| compound | space group | functional | result |
|---|---|---|---|
| rhombohedral Li₄Dy₃BiS₈ | R3̄m | r²SCAN | hole effective mass in the ab plane 0.62 m0; m_h* along c 1.2 m0 |
| Ta2MoO6 | P42/mnm | r2SCAN+U | magnetic moment 0.00 μB per atom |
| monoclinic Ca₂Fe₂As₂N | C2/m | r²SCAN | enthalpy of formation -0.89 eV per atom |
| tetragonal Sr₂Pt₃AlGe₄ | P4̄m2 | r²SCAN | energy width ΔE of the hyperbolic window 0.00 eV; interband ε_2 averaged over 800–2500 nm 31 |